When the reaction Rh(C2H4)2(Cp)* → Rh(C2H4)2* + (Cp)* on Rh(111) is calculated with rev-vdW-DF2 (remark: this method missed its lab check; the path may rise further; only an estimate, as no saddle converged), the activation barrier relative to the adsorbed reactant is 0.54 eV and the E_TS − E(gas-phase reactant) is -0.87 eV.

When the (21-33) twin boundary in WC-type MoP is calculated with LAK + Landauer transport (remark: the same calculation in r2SCAN missed its lab check on pure metals' clean boundaries), the specific resistance (resistance × area) is 2.41 fΩ m², the mean reflection coefficient for electrons is 62.1 % and the Landauer conductance per unit area is 0.2577 ×10¹⁵ S/m².

When the reaction HCOOH* + F* → HCOO* + HF* on Ir(111) is calculated with harmonic transition-state theory on rev-vdW-DF2 (remark: this method missed its lab check on barriers; a lower minimum lies just before the saddle), the lg(k_f/s⁻¹) at 200 °C, site-normalised, unit coverages is 13.0, the lg(k_f/s⁻¹) at 300 °C, site-normalised, unit coverages is 13.1 and the lg(k_f/s⁻¹) at 400 °C, site-normalised, unit coverages is 13.1.

We ran r²SCAN on Sn3Sr5 (I4/mcm, #140) (DFT-r2SCAN optimised crystal structure) (remark: the structure isn't fully relaxed; its Fermi surface is small, so slight doping could change this greatly) and found that its specific Sharvin conductance, (001) plane is 0.0148 ×10¹⁵ S/m², its specific Sharvin conductance, (100) plane is 0.0227 ×10¹⁵ S/m², its specific Sharvin conductance, (110) plane is 0.0230 ×10¹⁵ S/m², its specific Sharvin conductance, (101) plane is 0.0219 ×10¹⁵ S/m² and its specific Sharvin conductance, (111) plane is 0.0224 ×10¹⁵ S/m².

When the reaction Al* + 3 CF3COOH(g) → Al vacancy holding 3 H + Al(CF3COO)3(g) at a top Al atom (originally bonded to 3 O) on bare amorphous Al2O3 (1.11 nm² cell) is calculated with ωB97M-V//r²SCAN+rVV10 (remark: r2SCAN+rVV10 missed its lab check on which materials etch; one patch of a glass that a learned potential made), the total reaction energy per atom removed is -2.63 eV.

We ran r²SCAN+rVV10//rev-vdW-DF2 on AlF2I adsorbed on an aluminum-terminated γ-TiAl(110) slab (remark: the same calculation in rev-vdW-DF2 missed its lab check; the slab's lower magnetic state isn't used) and found that its surface binding energy of the adsorbate, E_b (negative if bound) is -2.54 eV and its formation energy ΔE_f with respect to solid aluminum and gaseous HF, HI and H2 is -6.02 eV.

When a free-standing (100) film of 6 cation layers cut from cubic (Fm-3m) ZrO2 (bare, held to its symmetry) is calculated with PBEsol on r²SCAN+rVV10 geometries (remark: not checked against measurements; keeps its phase only while its symmetry is held), the surface energy (mean of both faces) is 2.2 J/m2, the total energy relative to the bulk m-phase (P21/c) is 745.1 meV per cation and the absolute electrostatic potential energy difference between the vacuum regions on either side of the slab is 0.00 eV.

When the aqueous deprotonation step [ZnCl3(H2O)]⁻ → [ZnCl3(OH)]²⁻ + H⁺ is calculated with ωB97M-V/SMD//B3LYP-D4 with 12 explicit outer waters (remark: this method missed its lab check; the method's mean absolute error on like measurements is 1.6 log units), the acid ionization constant (pK_a) at 25 °C is 8.7 and the standard Gibbs free energy change for the reaction at 25 °C is 49.5 kJ/mol.

When (cyclopentadienyl)tris(dimethylamido)hafnium adsorbed on a full inhibitor layer of acetylacetone (enol) (bound by Hacac + OH* → C5H7O2* + H2O; 3.3 per nm²) on amorphous HfO2 with 6.7 OH/nm² (slab cell with a surface area of 1.19 nm²) is calculated with transition-state theory on HSE06-D3(BJ)//r²SCAN+rVV10 (remark: not checked against measurements; one patch of a glass that a learned potential made; with estimated vibrations), the log10(k_des/s⁻¹) for molecular desorption at 150 °C is 11.2 and the log10(k_des/s⁻¹) for molecular desorption at 250 °C is 12.7.

We ran HSE06-D3(BJ)//r²SCAN+rVV10 on the reaction Ga(hfac)2* + F* + Hhfac(g) → Ga(hfac)3* + HF(g) at a top Ga atom (originally bonded to 5 F) on fivefold site of GaF3(01-12) (A = 2.01 nm² per surface cell) (remark: not checked against measurements; a state may be metastable; crowded by its periodic images) and found that its energy change on ligand uptake is 0.86 eV.

We ran r²SCAN+rVV10 on the reaction O-SiMe3* + OH → O-SiMe2(CH2)* + H2O (hydrogen abstraction by a radical; following O-H* + SiMe3(NMe2) → O-SiMe3* + HNMe2; the grafted Si is bonded to one O of the surface) on α-cristobalite SiO2(101) with 4.9 single silanols per nm² (1.63 nm² cell) (remark: not checked against measurements) and found that its energy of the separated products relative to the separated reactants is -0.82 eV, its reaction energy to the adsorbed product state, referenced to the separated reactants, before desorption is -0.94 eV and its desorption energy of the gaseous product is 0.12 eV.

When surface-bound CH3CH(CH3)NCCH2 on silicon-terminated NiSi2(111) is calculated with optB88-vdW//rev-vdW-DF2 (remark: the same calculation in rev-vdW-DF2 missed its lab check), the surface binding energy of the adsorbate, E_b (negative if bound) is -2.24 eV and the formation energy w.r.t. CH4(g) + NH3(g) + H2(g) is 3.84 eV.

We ran PBE0-D3(BJ) on the gas-phase reaction GeCl2 → GeCl + Cl and found that its BDE_298 is 396.4 kJ/mol and its reaction entropy at 298 K and 1 bar is 115 J/(mol K).

When the fourth transition state in the aqueous cleavage of the Hf-O bond of Hf(OH)3-OAl(OH)2(H2O) (a cluster model of doped or mixed HfO2) by H2O2 (keeping its O-O bond) (3 further explicit waters, etchant at 1 mol/L, a path on which the metal first binds the new group; at this point: Hf-O breaks) is calculated with B3LYP-D4/C-PCM, the Hf–O(leaving group) distance is 3.254 Å and the imaginary frequency magnitude is 76 cm-1.

When a complex of a F interstitial and a substitutional In dopant in elemental silicon (charge 0, C1 but nearly Cs symmetry, local vibrational mode: the only one, mainly a stretch of Si-F) is calculated with r²SCAN, the fractional contribution of the defect's fluorine atom to the kinetic energy of the mode is 0.67, the fractional contribution to the mode kinetic energy from a Si neighbour 1.65 Å away from the F of the defect is 0.33 and the angle between ⟨111⟩ and the displacement of the defect F atom is 9 °.

We ran scalar-relativistic PBE0 on an isolated pair of neutral Li and K atoms (lowest electronic state found, head-on collision, by centre-of-mass energy) (remark: not checked against measurements) and found that its distance of closest approach at 1 eV is 2.050 Å, its distance of closest approach at 3 eV is 1.648 Å, its distance of closest approach at 10 eV is 1.262 Å, its distance of closest approach at 30 eV is 0.965 Å, its distance of closest approach at 100 eV is 0.639 Å and its distance of closest approach at 300 eV is 0.4176 Å.

We ran r²SCAN+rVV10 on a short-circuited Pt(111)/wurtzite AlN(0001)/Pt(111) capacitor (8-cation-layer monodomain film, abrupt interfaces, face-centered cubic platinum strained to match, polarization pointing from the first layer to the last) (remark: not checked against measurements; an electrode reconstructed) and found that its DOS at the Fermi level in cation layer 7 is 0.0049 per eV per cation and its DOS at the Fermi level in cation layer 8 is 0.0093 per eV per cation.

When trichloro(cyclopentadienyl)hafnium adsorbed on a full inhibitor layer of acetylacetone (enol) (bound by Hacac → C5H7O2* + ½ H2; 2.5 per nm²) on bare Ru(0001) (1.57 nm² cell, gas at 10 Pa) is calculated with transition-state theory on optB88-vdW//r²SCAN+rVV10 (remark: not checked against measurements; with estimated vibrations), the log10 of the equilibrium site occupancy (fraction of sites) by the intact molecule at 250 °C, neglecting reactions is -6.5.

We ran CCSD(T)//ωB97X-D3(BJ) on the gas-phase ion-pair formation e⁻ + c-Si6H12 → H11Si6⁺ (SMILES [SiH]1[SiH2][SiH2][SiH2][SiH2][SiH2]1) + H⁻ + e⁻ (parent molecule: cyclohexasilane) (remark: not checked against measurements) and found that its thermochemical reaction threshold ΔE(0 K) is 9.43 eV.

We ran ωB97M-V//ωB97X-D3(BJ) on the gas-phase dissociation CH2FCH=CH2⁻ (in loosely held pieces) → CHFCHCH2⁻ + H (parent molecule: 3-fluoropropene) (remark: not checked against measurements; the ion is at best metastable) and found that its E_diss at 0 K is 2.78 eV.

We ran r²SCAN+rVV10 on the reaction [C2H3O2]* + Ru(tmm)(CO)3 → [C2H3O2]Ru(tmm)(CO)2* + CO (Ru(tmm)(CO)3 = tricarbonyl(trimethylenemethane)ruthenium) at a full inhibitor layer of acetic acid (bound by AcOH + OH* → C2H3O2* + H2O; 3.9 per nm²), less one molecule per cell, on amorphous Ta2O5 with 4.7 OH/nm² (slab cell with a surface area of 1.27 nm²) (remark: not checked against measurements; from a constrained structure, not a true saddle; one patch of a glass that a learned potential made; the slab has a lower form) and found that its apparent activation energy relative to the separated reactants is 0.77 eV and its activation barrier from the adsorbed state is 1.93 eV.

When an O atom (neighbours Ga at 1.91 Å (which has 4 O), Zn at 2.01 Å (4 O), Zn at 2.02 Å (4 O), In at 2.47 Å (6 O)) in amorphous indium gallium zinc oxide with an atomic ratio of In:Ga:Zn = 3:1:1 (defect-free, melt-quenched sample 1, broadened by 1 eV, energy scale aligned to the experimental peak of ZnO) is calculated with r²SCAN with half a core hole (remark: not checked against measurements; a learned potential made the glass), the O K-edge XAS cross section at the maximum of the sole peak is 1.13 Mb.

We ran HSE06 on a Si dangling bond (backed by two N and one O) with added OH near the interface of Si4O5N2 on Si(001) (at a depth of 1.9 Å in amorphous Si4O5N2 from interface 1) (remark: one site in one model; shallow levels aren't counted; a lower structure may be missing) and found that its equilibrium charge state for any Fermi level position in the Si gap is 0.00 e.

When Ni2LaSi2 (I4/mmm, #139) (DFT-r2SCAN optimised crystal structure) is calculated with LAK + Boltzmann transport with a constant mean free path (remark: not checked against measurements), the transverse ordinary magnetoresistance Δρ/ρ_0 (three-axis mean, B × mean free path = 100 T·nm) is 0.99 %, the transverse ordinary magnetoresistance Δρ/ρ_0 (three-axis mean, B × mean free path = 1000 T·nm) is 20 %, the longitudinal orbital magnetoresistance Δρ/ρ at Bℓ = 100 T nm, averaged over three axes is 0.37 % and the longitudinal orbital magnetoresistance Δρ/ρ at Bℓ = 1000 T nm, averaged over three axes is 7.1 %.

We ran r²SCAN+rVV10//rev-vdW-DF2 on NO* dissociation to N* and O* on the Cu(111) surface (remark: not checked against measurements) and found that its ΔE of reaction with adsorbates at infinite separation is -0.57 eV.

We ran ωB97M-V//ωB97X-D3(BJ) on Br-atom loss on electron ionization of gaseous ZrCl2Br2 (products: ZrCl2Br⁺ + Br + 2 e⁻) (remark: not checked against measurements) and found that its thermochemical reaction threshold ΔE(0 K) is 11.92 eV.

When the product complex of the gas-phase reaction Mo(N(CH3)2)4 + SiH3OH → Mo(N(CH3)2)3(OSiH3) + HN(CH3)2 (singlet; second reactant: a molecular model of a lone silanol, in its smallest model; surface modeled: silica) is calculated with ωB97X-D3(BJ), the S_rel (298 K, 1 bar, separated reactants as zero) is -188.5 J/(mol K) and the Hirshfeld group charge Q of the atoms originating from the first reactant is 0.21 e.

We ran harmonic transition-state theory on RPBE//rev-vdW-DF2 on the reaction AlCpCl* → Al(Cp)* + Cl* on Al/Ni-terminated NiAl(110) and found that its log10 k_fwd (s⁻¹) at 200 °C is 11.1, its log10 k_fwd (s⁻¹) at 300 °C is 11.3, its log10 k_fwd (s⁻¹) at 400 °C is 11.4 and its log10 of the reverse rate constant in s⁻¹ at 300 °C, per site at unit coverages is 11.4.

When the initial uptake of MoOCl4 after the inhibitor acetylacetone (enol) (100 Pa; a layer with a one-molecule gap in each cell wherever it stays) on clean Mo(110) surface versus an a-SiO2 surface with 4.1 OH groups per nm² (precursor pressure at the surface 10 Pa) is calculated with transition-state theory on r²SCAN+rVV10 (no better than guessing on published processes) (remark: this method missed its lab check on sticking probabilities; first steps on ideal surfaces, not a film's selectivity; one patch of a glass that a learned potential made; the slab has a lower form; this approach missed its lab check on selectivity; uptake on Mo(110) may be too high), the decadic logarithm of the uptake rate ratio r(Mo(110))/r(SiO2) at 250 °C is 1.2, the decadic logarithm of the uptake rate ratio r(Mo(110))/r(SiO2) at 400 °C is 1.8 and the decadic logarithm of the uptake rate ratio r(Mo(110))/r(SiO2) at 550 °C is 2.3.

When zinc blende Al0.75Sc0.25N with Zn on 8.33% of the cation sites and O on 8.33% of the anion sites (stress-free, one quasi-random Al32Sc12Zn4N44O4 cell) is calculated with PBEsol (remark: not checked against measurements), the ΔE vs. wurtzite (B4) is 89.2 meV per formula unit.

When substitutional Co on the Ni site in nickel monosilicide (Pnma, #62) is calculated with r²SCAN (remark: not checked against measurements), the heat of solution of cobalt (references: bulk Co and bulk Ni) is -0.03 eV.

We ran r²SCAN on an O atom (bonded to 3 Ga; 3.69 Å from the defect) at interstitial H (charge -1; as a hydroxyl; nearest metals Ga at 2.5 Å, In at 2.6 Å, Ga at 2.7 Å, Ga at 3.0 Å and Ga at 3.1 Å) in a-In-Ga-O (cation ratio In:Ga = 1:5) (remark: such values missed their lab check; a learned potential made the glass; metals trap two of the electrons, and in HSE06 such forms are almost never as stable as charge +1) and found that its ¹⁷O quadrupole coupling constant (C_Q) is 4.81 MHz and its η_Q is 0.08.